| compound | system | theory | remark | electron band mass [m_0] |
|---|---|---|---|---|
| W2MoTe2SSe3 | sheet, ε_biax = -1.5% in plane | DFT (PBE) | doubtful | 0.81 |